Computed values

Cs3NiO3 in P21/c
functional: r2SCAN+U, Reuss's bound at 300 K
Reuss bulk modulus at 300 K by r2SCAN+U: 26.3 GPa

MgRh2TiO6 in Pc
functional: r2SCAN+U, Reuss's bound at 300 K
Reuss bulk modulus at 300 K by r2SCAN+U: 207.4 GPa

MgMnTi2O6 in R3
functional: r2SCAN+U, Reuss's bound at 300 K
Reuss bulk modulus at 300 K by r2SCAN+U: 166.2 GPa

6H hexagonal perovskite Ba3Cr2MoO9
functional: r2SCAN+U, Reuss's bound at 300 K
Reuss bulk modulus at 300 K by r2SCAN+U: 132.2 GPa